DFT results

Q: What does r2SCAN+D3(BJ) give for C12H16Cl2AuN4O2 in P-1 (at 8 GPa) (remark: doubtful: the average over energy may be far from the value at the Fermi level itself, and can even change the other way)?
A: The N(E) within ~0.4 eV of E_F is 0.071 states/eV per atom.

Q: What does r2SCAN+D3(BJ) give for HfSnSe₂Te₂ in P3m1 (at 3 GPa)?
A: The N(E) within ~0.4 eV of E_F is 0.221 states/eV per atom.

Q: What does vdW-DF2 give for La₂Fe₄AsPN₂ in Amm2 (no spin)?
A: The N(E) within ~0.4 eV of E_F is 0.996 states/eV per atom and the energy difference E − E(FM start) is 0.01 meV per Fe atom.

Task: estimate the mBEEF result for Ti₄InAs₃ in P6₃/mmc (+2% biaxial strain in the (11-20) plane).
Answer: N(E) within ~0.4 eV of E_F 0.667 states/eV per atom

Q: What does OFR2 give for U₂RhCd₈ in P4/mmm?
A: The N(E) within ~0.4 eV of E_F is 1.028 states/eV per atom.

Task: estimate the SOGGA result for CoPt12Ni3 in P4/mmm.
Answer: N(E) within ~0.4 eV of E_F 1.405 states/eV per atom, spin polarisation in the vicinity of the Fermi level -29.92 % and maximum local spin moment 1.976 μ_B

Q: What does LAK give for HfZrTiN₃ in P2/m?
A: The N(E) within ~0.4 eV of E_F is 0.340 states/eV per atom.

Task: estimate the r²SCAN result for SiPtGe in Pnma (on the lattice of SiCoGe).
Answer: N(E) within ~0.4 eV of E_F 0.191 states/eV per atom

Q: What does v2-sregTM give for Pd₅Co₂SiGe₃ in P3m1 (on the lattice of Ni5Co2SiGe3)?
A: The N(E) within ~0.4 eV of E_F is 0.433 states/eV per atom.

Q: What does rev-vdW-DF2 give for VRe₃Te₈ in R-3m (on the lattice of VMn3Te8)?
A: The N(E) within ~0.4 eV of E_F is 0.958 states/eV per atom, the spin polarisation in the vicinity of the Fermi level is 27.58 % and the maximum local spin moment is 0.966 μ_B.

Task: estimate the TM result for Co2Pt3Pd2 in C2/m (no spin).
Answer: N(E) within ~0.4 eV of E_F 1.893 states/eV per atom

Q: What does r²SCAN give for Hf₃O in P-31c?
A: The N(E) within ~0.4 eV of E_F is 0.376 states/eV per atom.

Task: estimate the rVV10 result for Ti₂Re₂S₇Te in Pm.
Answer: N(E) within ~0.4 eV of E_F 0.333 states/eV per atom, G_H 27.92 GPa, aggregate Young's modulus Y (VRH) 70.54 GPa and Poisson's ratio (Voigt–Reuss–Hill average) 0.263

Q: What does HSE give for Ni5In2 in Cccm?
A: The N(E) within ~0.4 eV of E_F is 0.435 states/eV per atom.

Task: estimate the r²SCAN result for MgNiAg₄Si₂S₈ in Amm2.
Answer: N(E) within ~0.4 eV of E_F 0.172 states/eV per atom, spin polarisation in the vicinity of the Fermi level -39.98 % and maximum local spin moment 1.373 μ_B

Q: What does r2SCAN-L give for Sc₄GeTe₃ in Cmmm (Immm order with 42% unlike pairs)?
A: The N(E) within ~0.4 eV of E_F is 0.533 states/eV per atom.

Q: What does r²SCAN give for Ti2NbCo6Ni3 in R3m (-0.5% biaxial strain in the (11-20) plane)?
A: The N(E) within ~0.4 eV of E_F is 0.931 states/eV per atom, the E_strained − E_unstrained is 0.775 meV atom⁻¹ and the mean in-plane normal stress in the tension-positive convention is -2.226 GPa.

Task: estimate the MGGAC result for TiCoSi in Pnma.
Answer: N(E) within ~0.4 eV of E_F 0.697 states/eV per atom

Task: estimate the r²SCAN result for Ta₃Co₄Ge₂Si₂ in Immm.
Answer: N(E) within ~0.4 eV of E_F 0.472 states/eV per atom, G_H 125.7 GPa, aggregate Young's modulus Y (VRH) 319.0 GPa, Poisson's ratio (Voigt–Reuss–Hill average) 0.269, longitudinal wave velocity of the polycrystalline aggregate 5.952 km/s and transverse elastic wave velocity in the polycrystal 3.346 km/s

Task: estimate the GGA-PBEsol result for In₄B₂N₃As₃ in P3m1.
Answer: N(E) within ~0.4 eV of E_F 0.280 states/eV per atom

Task: estimate the v2-sregTM result for Au₂Cu₂SnBi in Cmmm.
Answer: N(E) within ~0.4 eV of E_F 0.349 states/eV per atom

Task: estimate the optB88-vdW result for Zr5NbC5 in C2/m (-0.75% uniaxial strain along [001]).
Answer: N(E) within ~0.4 eV of E_F 0.344 states/eV per atom

Task: estimate the v2-sregTM result for HfMo₃Se₂Te₆ in P3m1 (remark: doubtful: the run may have ended in a false, metastable or unconverged electronic or spin state).
Answer: N(E) within ~0.4 eV of E_F 0.259 states/eV per atom

Q: What does WC give for La₄Sc₄Ge₄CN in Cmmm (+2.4% uniaxial strain along [100])?
A: The N(E) within ~0.4 eV of E_F is 0.517 states/eV per atom.